First-principles data

Within rev-vdW-DF2, a 6-atom Mn cluster on bare Si(100), with buckled dimers (p(2×2)) (unreacted with the surface) (remark: the same calculation in r2SCAN+rVV10 missed its lab check; an atom lies within the surface; the flat form isn't level) is found to have an E_upright/heaped − E_flat of 0.85 eV.
a 2-atom Re cluster on α-cristobalite SiO2(101) with 4.9 single silanols per nm² (unreacted with the surface) was studied in rev-vdW-DF2 (remark: the same calculation in r2SCAN+rVV10 missed its lab check; rests on an intact structure that is metastable against reacting with the surface), where its E_upright/heaped − E_flat equals -0.29 eV.
a 5-atom In cluster on β-Si3N4(10-10) with 4.5 NH2 and 4.5 NH per nm² (non-reacted adsorption configuration) was studied in rev-vdW-DF2 (remark: the same calculation in r2SCAN+rVV10 missed its lab check; the flat form isn't level), where its E_upright/heaped − E_flat equals -0.29 eV.